SevenNet-l3i5 (machine-learned potential) predicts that tetragonal HfCrN2 (space group P4/mmm, no. 123) has a bulk modulus B_0 of 241 GPa. PET-MAD-S 1.6+D3(BJ) (machine-learned potential) predicts that monoclinic Sr2InTaN4 (space group C2/m, no. 12) has a bulk modulus B_0 of 161 GPa.